DFT results

* monoclinic SiTeS (space group P21/c, no. 14): r2SCAN total magnetic moment per atom 0.00 μ_B/atom
* orthorhombic Zn3K2S4 (space group Ibam, no. 72): r2SCAN total magnetic moment per atom 0.00 μ_B/atom